| crystal | case | theory | remark | result |
|---|---|---|---|---|
| InGaZnO<sub>4</sub> in a low-density amorphous state at 4.75 g/cm³ | O atom (bonded to 1 In, 1 Ga and 2 Zn; 3.96 Å from the defect) at interstitial H (charge -1; as a hydroxyl; nearest metals Ga at 2.5 Å, Zn at 2.7 Å, In at 2.8 Å, In at 3.1 Å and In at 3.1 Å) | r2SCAN | not checked against measurements; a learned potential made the glass; metals trap two of the electrons, and in HSE06 such forms are almost never as stable as charge +1; includes a lasting rearrangement of the glass; without the cell's charged background, about 0.2 eV higher per unit of positive charge; with the core hole its sign may differ | initial-state O 1s binding-energy shift (relative to its element's mean in the defect-free film) 0.50 eV; initial-state O 1s binding-energy shift (relative to the same atom without the defect) 0.38 eV |
| a-InZnO (In:Zn = 5:1) | O atom (bonded to 2 In and 2 Zn; 2.97 Å from the defect) at interstitial H (charge -1; as H on metal; nearest metals Zn at 1.6 Å, In at 1.9 Å, In at 2.9 Å, Zn at 3.1 Å and In at 3.5 Å) | r2SCAN | not checked against measurements; a learned potential made the glass; usually not the lowest form at this charge; without the cell's charged background, about 0.2 eV higher per unit of positive charge; with the core hole its sign may differ | initial-state O 1s binding-energy shift (relative to its element's mean in the defect-free film) 0.37 eV; initial-state O 1s binding-energy shift (relative to the same atom without the defect) 0.04 eV |
| a-InZnO (In:Zn = 1:3) | O atom (bonded to 1 In and 3 Zn; to 4 Zn without the defect; 3.60 Å from the defect) at an O vacancy (charge +2; the missing O was bonded to 1 In and 3 Zn; nearest metals In at 2.1 Å, Zn at 2.3 Å, Zn at 2.7 Å, Zn at 3.1 Å and Zn at 3.2 Å) | r2SCAN | not checked against measurements; a learned potential made the glass; without the cell's charged background, about 0.2 eV higher per unit of positive charge; with the core hole its sign may differ | initial-state O 1s binding-energy shift (relative to its element's mean in the defect-free film) 0.44 eV; initial-state O 1s binding-energy shift (relative to the same atom without the defect) -0.21 eV |
| a-GaZnO (Ga:Zn = 5:1) | O atom (bonded to 3 Ga; 3.44 Å from the defect) at an O vacancy holding one H (charge -1; as H on metal; the missing O was bonded to 3 Ga; nearest metals Ga at 1.6 Å, Ga at 1.8 Å, Ga at 2.1 Å, Ga at 3.4 Å and Ga at 3.4 Å) | r2SCAN | not checked against measurements; a learned potential made the glass; metals trap two of the electrons, and in HSE06 such forms are almost never as stable as charge +1; without the cell's charged background, about 0.2 eV higher per unit of positive charge; with the core hole its sign may differ | initial-state O 1s binding-energy shift (relative to its element's mean in the defect-free film) 0.30 eV; initial-state O 1s binding-energy shift (relative to the same atom without the defect) -0.06 eV |
| amorphous mixed oxide of indium, gallium and zinc in the atomic proportions 5:1:3 | O atom (bonded to 1 In, 1 Ga and 2 Zn; to 2 In and 1 Ga without the defect; 3.41 Å from the defect) at interstitial H (charge -1; as a hydroxyl; nearest metals In at 2.5 Å, In at 2.6 Å, In at 2.6 Å, In at 2.7 Å and Zn at 3.4 Å) | r2SCAN | not checked against measurements; a learned potential made the glass; it may ionize in a larger cell; metals trap two of the electrons, and in HSE06 such forms are almost never as stable as charge +1; includes a lasting rearrangement of the glass; without the cell's charged background, about 0.2 eV higher per unit of positive charge; with the core hole its sign may differ | initial-state O 1s binding-energy shift (relative to its element's mean in the defect-free film) -0.54 eV; initial-state O 1s binding-energy shift (relative to the same atom without the defect) -0.34 eV |
| amorphous mixed oxide of indium, gallium and zinc in the atomic proportions 1:3:2 | O atom (bonded to 1 In, 2 Ga and 1 Zn; 2.70 Å from the defect) at an O vacancy holding one H (charge +1; as H on metal; the missing O was bonded to 1 In and 2 Ga; nearest metals Ga at 1.9 Å, Ga at 1.9 Å, In at 2.7 Å, Zn at 3.4 Å and In at 3.5 Å) | r2SCAN | not checked against measurements; a learned potential made the glass; without the cell's charged background, about 0.2 eV higher per unit of positive charge; with the core hole its sign may differ | initial-state O 1s binding-energy shift (relative to its element's mean in the defect-free film) 0.83 eV; initial-state O 1s binding-energy shift (relative to the same atom without the defect) 0.17 eV |
| amorphous In-Ga-Zn oxide (In:Ga:Zn = 1:1:4) | O atom (bonded to 1 Ga and 3 Zn; 3.12 Å from the defect) at an O vacancy (charge 0; the missing O was bonded to 4 Zn; nearest metals Zn at 1.7 Å, Zn at 1.8 Å, Zn at 2.0 Å, Zn at 2.1 Å and Zn at 2.8 Å) | r2SCAN | not checked against measurements; a learned potential made the glass; with the core hole its sign may differ | initial-state O 1s binding-energy shift (relative to its element's mean in the defect-free film) -0.09 eV; initial-state O 1s binding-energy shift (relative to the same atom without the defect) -0.01 eV |
| amorphous mixed oxide of indium, gallium and zinc in the atomic proportions 5:1:6 | O atom (bonded to 2 In and 2 Zn; 3.47 Å from the defect) at interstitial H (charge -1; as a hydroxyl; nearest metals Zn at 2.3 Å, In at 2.6 Å, In at 2.8 Å, Zn at 2.9 Å and In at 2.9 Å) | r2SCAN | not checked against measurements; a learned potential made the glass; it may ionize in a larger cell; metals trap two of the electrons, and in HSE06 such forms are almost never as stable as charge +1; without the cell's charged background, about 0.2 eV higher per unit of positive charge; with the core hole its sign may differ | initial-state O 1s binding-energy shift (relative to its element's mean in the defect-free film) 0.34 eV; initial-state O 1s binding-energy shift (relative to the same atom without the defect) 0.14 eV |
| amorphous mixed oxide of indium, gallium and zinc in the atomic proportions 4:1:1 | O atom (neighbours Ga at 1.85 Å (which has 5 O), In at 2.05 Å (5 O), In at 2.05 Å (4 O)), defect-free quenched configuration #2 | r2SCAN | not checked against measurements; a learned potential made the glass | initial-state O 1s binding-energy shift (relative to its element's mean in the defect-free film) 0.17 eV |
| amorphous mixed oxide of indium, gallium and zinc in the atomic proportions 1:4:1 | O atom (bonded to 2 Ga and 2 Zn; 2.56 Å from the defect) at an O vacancy holding one H (charge +1; as H on metal; the missing O was bonded to 3 Ga; nearest metals Ga at 1.8 Å, Ga at 2.0 Å, Ga at 2.2 Å, Ga at 3.1 Å and Zn at 3.1 Å) | r2SCAN | not checked against measurements; a learned potential made the glass; without the cell's charged background, about 0.2 eV higher per unit of positive charge; with the core hole its sign may differ | initial-state O 1s binding-energy shift (relative to its element's mean in the defect-free film) 0.49 eV; initial-state O 1s binding-energy shift (relative to the same atom without the defect) -0.14 eV |
| amorphous mixed oxide of indium, gallium and zinc in the atomic proportions 10:1:1 | O atom (bonded to 4 In; 2.96 Å from the defect) (the higher in shift of 2 such) at an O vacancy (charge 0; the missing O was bonded to 3 In; nearest metals In at 1.7 Å, In at 2.1 Å, In at 2.1 Å, In at 3.1 Å and In at 3.6 Å) | r2SCAN | not checked against measurements; a learned potential made the glass; with the core hole its sign may differ | initial-state O 1s binding-energy shift (relative to its element's mean in the defect-free film) 0.22 eV; initial-state O 1s binding-energy shift (relative to the same atom without the defect) 0.00 eV |
| amorphous In2O3 | O atom (bonded to 3 In; 3.82 Å from the defect) at interstitial H (charge -1; as a hydroxyl; nearest metals In at 2.6 Å, In at 2.7 Å, In at 3.0 Å, In at 3.1 Å and In at 3.2 Å) | r2SCAN | not checked against measurements; a learned potential made the glass; it may ionize in a larger cell; metals trap two of the electrons, and in HSE06 such forms are almost never as stable as charge +1; includes a lasting rearrangement of the glass; without the cell's charged background, about 0.2 eV higher per unit of positive charge; with the core hole its sign may differ | initial-state O 1s binding-energy shift (relative to its element's mean in the defect-free film) -0.19 eV; initial-state O 1s binding-energy shift (relative to the same atom without the defect) 0.36 eV |
| amorphous In-Ga-Zn oxide (In:Ga:Zn = 1:1:2) | O atom (neighbours Zn at 2.05 Å (which has 4 O), In at 2.18 Å (6 O), In at 2.21 Å (5 O), In at 2.29 Å (5 O); 2.87 Å from the defect) at an O vacancy holding one H (charge +1; as H on metal; the missing O was bonded to 1 In, 1 Ga and 2 Zn; nearest metals Zn at 1.9 Å, Ga at 1.9 Å, In at 2.2 Å, Zn at 2.4 Å and In at 3.4 Å) | r2SCAN | not checked against measurements; a learned potential made the glass; without the cell's charged background, about 0.2 eV higher per unit of positive charge; with the core hole its sign may differ | initial-state O 1s binding-energy shift (relative to its element's mean in the defect-free film) -0.14 eV; initial-state O 1s binding-energy shift (relative to the same atom without the defect) 0.52 eV |
| amorphous mixed oxide of indium, gallium and zinc in the atomic proportions 3:1:1 | O atom (bonded to 2 In and 1 Zn; 3.11 Å from the defect) at interstitial H (charge -1; as H on metal; nearest metals In at 1.9 Å, In at 2.0 Å, In at 2.7 Å, Zn at 2.9 Å and In at 3.2 Å) | r2SCAN | not checked against measurements; a learned potential made the glass; usually not the lowest form at this charge; includes a lasting rearrangement of the glass; without the cell's charged background, about 0.2 eV higher per unit of positive charge; with the core hole its sign may differ | initial-state O 1s binding-energy shift (relative to its element's mean in the defect-free film) -0.84 eV; initial-state O 1s binding-energy shift (relative to the same atom without the defect) -0.23 eV |
| amorphous mixed oxide of indium, gallium and zinc in the atomic proportions 2:1:1 | O atom (bonded to 1 In and 2 Ga; 2.65 Å from the defect) at an O vacancy holding two H (charge 0; as two H on metals; the missing O was bonded to 1 In, 1 Ga and 2 Zn; nearest metals In at 1.9 Å, Ga at 2.0 Å, Zn at 2.1 Å, Zn at 2.2 Å and Zn at 3.6 Å) | r2SCAN | not checked against measurements; a learned potential made the glass; with the core hole its sign may differ | initial-state O 1s binding-energy shift (relative to its element's mean in the defect-free film) -0.07 eV; initial-state O 1s binding-energy shift (relative to the same atom without the defect) -0.16 eV |
| amorphous mixed oxide of indium, gallium and zinc in the atomic proportions 1:3:6 | O atom (bonded to 1 In, 1 Ga and 2 Zn; 2.82 Å from the defect) at an O vacancy holding two H (charge 0; as two H on metals; the missing O was bonded to 1 In, 1 Ga and 2 Zn; nearest metals Ga at 1.8 Å, Zn at 1.8 Å, Zn at 2.5 Å, In at 2.9 Å and Zn at 3.5 Å) | r2SCAN | not checked against measurements; a learned potential made the glass; includes a lasting rearrangement of the glass; with the core hole its sign may differ | initial-state O 1s binding-energy shift (relative to its element's mean in the defect-free film) -0.20 eV; initial-state O 1s binding-energy shift (relative to the same atom without the defect) -0.20 eV |
| amorphous mixed oxide of indium, gallium and zinc in the atomic proportions 1:2:1 | O atom (bonded to 2 Ga and 2 Zn; 2.39 Å from the defect) at an O vacancy holding one H (charge +1; as H on metal; the missing O was bonded to 1 In, 1 Ga and 1 Zn; nearest metals Ga at 1.8 Å, In at 2.1 Å, Zn at 2.5 Å, Ga at 2.8 Å and Zn at 3.4 Å) | r2SCAN | not checked against measurements; a learned potential made the glass; without the cell's charged background, about 0.2 eV higher per unit of positive charge; with the core hole its sign may differ | initial-state O 1s binding-energy shift (relative to its element's mean in the defect-free film) -0.08 eV; initial-state O 1s binding-energy shift (relative to the same atom without the defect) 0.28 eV |
| amorphous In-Ga-Zn oxide (In:Ga:Zn = 2:1:2) | O atom (bonded to 1 In and 2 Zn; 3.06 Å from the defect) at interstitial H (charge -1; as H on metal; nearest metals In at 1.8 Å, Zn at 1.8 Å, In at 3.0 Å, Zn at 3.1 Å and Zn at 3.2 Å) | r2SCAN | not checked against measurements; a learned potential made the glass; usually not the lowest form at this charge; without the cell's charged background, about 0.2 eV higher per unit of positive charge; with the core hole its sign may differ | initial-state O 1s binding-energy shift (relative to its element's mean in the defect-free film) -0.57 eV; initial-state O 1s binding-energy shift (relative to the same atom without the defect) 0.19 eV |
| amorphous In-Zn oxide (In:Zn = 2:1) | O atom (bonded to 3 In and 1 Zn; 3.24 Å from the defect) at interstitial H (charge -1; as a hydroxyl; nearest metals In at 2.6 Å, Zn at 2.7 Å, In at 2.7 Å, In at 2.7 Å and Zn at 2.8 Å) | r2SCAN | not checked against measurements; a learned potential made the glass; it may ionize in a larger cell; metals trap two of the electrons, and in HSE06 such forms are almost never as stable as charge +1; without the cell's charged background, about 0.2 eV higher per unit of positive charge; with the core hole its sign may differ | initial-state O 1s binding-energy shift (relative to its element's mean in the defect-free film) -0.19 eV; initial-state O 1s binding-energy shift (relative to the same atom without the defect) -0.26 eV |
| amorphous mixed oxide of indium, gallium and zinc in the atomic proportions 3:2:1 | O atom (bonded to 2 In and 1 Ga; 3.19 Å from the defect) at an O vacancy holding one H (charge +1; as H on metal; the missing O was bonded to 3 In and 1 Ga; nearest metals In at 1.9 Å, In at 2.2 Å, In at 2.6 Å, Ga at 2.7 Å and In at 3.8 Å) | r2SCAN | not checked against measurements; a learned potential made the glass; without the cell's charged background, about 0.2 eV higher per unit of positive charge; with the core hole its sign may differ | initial-state O 1s binding-energy shift (relative to its element's mean in the defect-free film) -0.20 eV; initial-state O 1s binding-energy shift (relative to the same atom without the defect) 0.08 eV |
| amorphous Ga<sub>2</sub>O<sub>3</sub> | O atom (bonded to 3 Ga; 3.11 Å from the defect) at interstitial H (charge +1; as a hydroxyl; nearest metals Ga at 2.4 Å, Ga at 2.5 Å, Ga at 2.6 Å, Ga at 2.6 Å and Ga at 2.7 Å) | r2SCAN | not checked against measurements; a learned potential made the glass; without the cell's charged background, about 0.2 eV higher per unit of positive charge; with the core hole its sign may differ | initial-state O 1s binding-energy shift (relative to its element's mean in the defect-free film) 0.11 eV; initial-state O 1s binding-energy shift (relative to the same atom without the defect) 0.13 eV |
| a-InGaO (In:Ga = 1:1) | O atom (bonded to 2 In and 1 Ga; to 2 In and 2 Ga without the defect; 3.89 Å from the defect) at interstitial H (charge -1; as H on metal; nearest metals Ga at 1.8 Å, In at 2.0 Å, In at 2.7 Å, In at 3.1 Å and In at 3.4 Å) | r2SCAN | not checked against measurements; a learned potential made the glass; usually not the lowest form at this charge; includes a lasting rearrangement of the glass; without the cell's charged background, about 0.2 eV higher per unit of positive charge; with the core hole its sign may differ | initial-state O 1s binding-energy shift (relative to its element's mean in the defect-free film) -0.56 eV; initial-state O 1s binding-energy shift (relative to the same atom without the defect) -0.29 eV |
| amorphous mixed oxide of indium, gallium and zinc in the atomic proportions 3:1:2 | O atom (bonded to 3 In; to 3 In and 1 Zn without the defect; 2.11 Å from the defect) at an O vacancy holding one H (charge -1; as H on metal; the missing O was bonded to 2 In, 1 Ga and 1 Zn; nearest metals Zn at 1.9 Å, Ga at 2.0 Å, In at 2.1 Å, In at 2.4 Å and Ga at 3.4 Å) | r2SCAN | not checked against measurements; a learned potential made the glass; it may ionize in a larger cell; metals trap two of the electrons, and in HSE06 such forms are almost never as stable as charge +1; without the cell's charged background, about 0.2 eV higher per unit of positive charge; with the core hole its sign may differ | initial-state O 1s binding-energy shift (relative to its element's mean in the defect-free film) -0.23 eV; initial-state O 1s binding-energy shift (relative to the same atom without the defect) -0.33 eV |
| amorphous In-Ga-Zn oxide (In:Ga:Zn = 4:2:3) | O atom (bonded to 2 In and 2 Zn; 3.63 Å from the defect) at interstitial H (charge -1; as a hydroxyl; nearest metals Zn at 2.3 Å, Zn at 2.3 Å, Zn at 2.5 Å, In at 2.7 Å and In at 3.1 Å) | r2SCAN | not checked against measurements; a learned potential made the glass; it may ionize in a larger cell; metals trap two of the electrons, and in HSE06 such forms are almost never as stable as charge +1; without the cell's charged background, about 0.2 eV higher per unit of positive charge; with the core hole its sign may differ | initial-state O 1s binding-energy shift (relative to its element's mean in the defect-free film) -0.32 eV; initial-state O 1s binding-energy shift (relative to the same atom without the defect) 0.19 eV |
| a-InZnO (In:Zn = 1:1) | O atom (bonded to 4 In; 3.62 Å from the defect) at interstitial H (charge -1; as a hydroxyl; nearest metals Zn at 2.0 Å, In at 2.4 Å, In at 2.7 Å, In at 2.7 Å and In at 3.0 Å) | r2SCAN | not checked against measurements; a learned potential made the glass; metals trap two of the electrons, and in HSE06 such forms are almost never as stable as charge +1; without the cell's charged background, about 0.2 eV higher per unit of positive charge; with the core hole its sign may differ | initial-state O 1s binding-energy shift (relative to its element's mean in the defect-free film) 0.00 eV; initial-state O 1s binding-energy shift (relative to the same atom without the defect) -0.58 eV |
| amorphous In-Ga oxide (In:Ga = 1:5) | O atom (bonded to 3 Ga; 2.60 Å from the defect) at an O vacancy holding one H (charge -1; as H on metal; the missing O was bonded to 3 Ga; nearest metals Ga at 1.9 Å, Ga at 2.0 Å, Ga at 2.6 Å, Ga at 3.2 Å and Ga at 3.4 Å) | r2SCAN | not checked against measurements; a learned potential made the glass; metals trap two of the electrons, and in HSE06 such forms are almost never as stable as charge +1; without the cell's charged background, about 0.2 eV higher per unit of positive charge; with the core hole its sign may differ | initial-state O 1s binding-energy shift (relative to its element's mean in the defect-free film) -0.46 eV; initial-state O 1s binding-energy shift (relative to the same atom without the defect) -0.20 eV |